Computed values

crystal, case, theory, remark, result
Mo adatom on Mo(110), -, transition-state theory on r2SCAN+rVV10, this method missed its lab check on barriers, rate per path of hopping in the easiest direction (25 °C) 250 s⁻¹; rate per path of hopping in the easiest direction (100 °C) 24000 s⁻¹; rate per path of hopping in the easiest direction (250 °C) 4.4e+06 s⁻¹; rate per path of hopping in the easiest direction (400 °C) 8e+07 s⁻¹
a-Al2O3 slab with 7.2 surface OH per nm², "reaction OH* + aniline → NHPh* + H2O, 1.11 nm² periodic slab, gas held at 10 Pa", transition-state theory on ωB97M-V//r2SCAN+rVV10, r2SCAN+rVV10 missed its lab check on sticking probabilities; one patch of a glass that a learned potential made; the slab has a lower form, Arrhenius activation energy of the reaction from the adsorbed state (250 °C) 1.62 eV; log10 of the rate constant of the reaction from the adsorbed state in s⁻¹ (250 °C) -3.0; log10 of the reverse rate constant in s⁻¹ (250 °C) 7.7; log10 of the reaction probability per collision (250 °C) -7.5